Task: estimate the PBEsol ΔSCF on r2SCAN+rVV10 geometries result for a C atom (in C4H11O3Si; bonded to 3 H and C; one of 2 alike) of the adsorbed product of the step O-Si(OEt)3* + H2O → O-Si(OH)(OEt)2* + EtOH (earlier: Si(OEt)4 binds at O-H and loses OEt as EtOH) on am-SiO2 with a surface OH concentration of 4.1 per nm² (coverage 0.69 × 10¹⁴ cm⁻²) (remark: not checked against measurements; one small patch, and a learned potential made the glass; the surface is metastable, as it has a lower form; the product may have lower forms).
Answer: core-level C 1s binding-energy shift (relative to C bonded to 3 H and C in gaseous Si(OEt)4) 0.03 eV